Calculated properties

Cd8O16TiZr3 [P2] | r2SCAN | strong-absorption onset (α = 10 μm⁻¹) 3.484 eV | reflectance R at λ = 589 nm 14.40 % | refractive index at a wavelength of 589 nm 2.223 | imaginary part of the refractive index at 589 nm 0.000 | refractive index at a wavelength of 193 nm 1.996 | imaginary part of the refractive index at 193 nm 1.036
ordered GaAs0.75Sb0.25 [I-42m], Ga_As (q = 0) center (site 1 of 2), 40-atom cell, μi = μi(pure element) | PBEsol | energy of formation 1.74 eV
O4SiSr2 [Fddd] | MACE-MPA-0 (machine-learned potential) | GH 35.02 GPa | polycrystalline Young's modulus (Hill) 92.20 GPa | Poisson's ratio (Hill) 0.316 | longitudinal sound velocity vl (polycrystalline) 5.681 km s⁻¹ | transverse acoustic velocity vT in polycrystalline form 2.945 km s⁻¹ | θD^el 391.9 K
Gd2Nb2PO7 [P1], close pair | PBEsol | cell length a 6.919 Å | cell parameter along the b axis 6.870 Å | lattice constant c 7.465 Å | shortest P···P pair distance d_min 2.124 Å
O8P2W [P-3m1] | HSEsol | computed band gap Eg 3.06 eV
MoSe4Te4W3 [P-6m2], Mo_W (q = 0) center (next to 3 Se and 3 Te), 48-atom cell, μi = μi(pure element) | LDA (remark: doubtful: it includes the strain energy of another functional's geometry) | energy of formation -0.50 eV
chalcopyrite CuInTe2, Ni_Cu center, 1-in-10 replacement | SOGGA11 (remark: doubtful: it includes the strain energy of another functional's geometry) | energy of substitution 0.38 eV
Y2Ni2Se [R-3m], (10-11) surface, 13.4 Å film | BEEF-vdW | computed band gap Eg 0.00 eV
Ge2MoSi2W [Amm2] | MS2 | mean density of states in a window of roughly ±0.4 eV centred on EF 0.162 states/eV per atom
Ba2CuPPd6(11-20) surface [R-3m], film thickness 13.6 Å | PBEsol | E_surf 1.07 J/m^2
AsH2MnO5 [C2/c], Li_i (q = 0) center, calculated in a cell of 36 atoms | PBEsol (remark: not the ground state) | max. displacement of host atoms 0.228 Å
C2PSiZr4(11-20) surface [P-6m2], film thickness 6.7 Å | r2SCAN | ⟨dNN⟩ 2.254 Å | height difference between the highest and lowest nuclei in the film 5.615 Å | closest atom–atom distance 2.139 Å
TiNbWAl [F-43m], (110) surface, 11.2 Å film | PET-OMat-S (machine-learned potential) | E_surf 2.09 J/m^2
Sc4ZrCu [P4/mmm], neutral Cu interstitial, 24-atom cell, from the pure elements | r2SCAN | energy of formation 0.57 eV
Be3ZnCd2Se3Te3 [P31m] | LDA | directionally averaged hole effective mass (harmonic mean) 0.303 m_e
IO6RhSr(11-20) surface [P312], film thickness 10.4 Å | BEEF-vdW | electron affinity χ 4.96 eV
TaTe4 [C2/c], Re_Ta center, 1-in-6 replacement | TM (remark: doubtful: it includes the strain energy of another functional's geometry) | energy of substitution 2.08 eV
AlLaNi [P21/c], Ga_Al center, 1-in-8 replacement | PBEsol | mean density of states in a window of roughly ±0.4 eV centred on EF 0.633 states/eV per atom
CdHg2Te5Zn2 [Cm], V_Te (q = 0) center (site 4 of 5), 30-atom cell, μi = μi(pure element) | r2SCAN (remark: doubtful: it includes the strain energy of another functional's geometry) | energy of formation 1.58 eV
Nb2Se3, Ta_Nb center (site 1 of 2) in a sheet, 1-in-14 replacement | optB88-vdW | mean density of states in a window of roughly ±0.4 eV centred on EF 0.416 states/eV per atom
Na2AgPbCl6 [R3], F substituting for Cl (site 2 of 2), 1 in 24 | HSE06 (remark: doubtful: it includes the strain energy of another functional's geometry) | energy of substitution -1.94 eV
CGeSi [Cm] | r2SCAN | mean density of states in a window of roughly ±0.2 eV centred on EF 0.089 states/eV per atom
AsCaPt(11-20) surface [P-6m2], film thickness 6.3 Å | LDA | mean density of states in a window of roughly ±0.2 eV centred on EF 0.807 states/eV per atom
Ni2SnTi2 [P42/mnm], V_Sn (q = 0) center, calculated in a cell of 40 atoms | r²SCAN+SOC | mean density of states in a window of roughly ±0.4 eV centred on EF 0.642 states/eV per atom
CMoTi [R3m], N_C center (site 2 of 2), 1-in-8 replacement | WC (remark: doubtful: it includes the strain energy of another functional's geometry) | energy of substitution -1.80 eV
In2MnS6Zr2 [C2/m] | r2SCAN (remark: not the ground state) | total magnetic moment per atom 0.45 Bohr magnetons per atom
AcHO [F-43m], As_O center, 1-in-8 replacement | HSE06 | computed maximum gap around the Fermi energy 2.463 eV | computed electronic gap between occupied and empty levels 0.448 eV | total magnetic moment per cell 1 Bohr magnetons | max. atomic spin moment ms 0.346 Bohr magnetons
LiCu4Zn4 [I4/mmm] | r2SCAN | E_form -0.10 eV atom⁻¹
D019 SnTi3, Ni_Sn center, 1-in-6 replacement | mBEEF | mean density of states in a window of roughly ±0.4 eV centred on EF 1.140 states/eV per atom
AuLaS2 [Pmma] | HSE06 | computed direct gap Eg,dir 1.282 eV
GaO3Si(11-20) surface [P-31m], film thickness 7.0 Å | WC (remark: doubtful: it includes the strain energy of another functional's geometry) | E_surf 1.31 J/m^2
AuCo3Sn2(10-10) surface [P-3m1], film thickness 14.9 Å | PBEsol | E_surf 1.48 J/m^2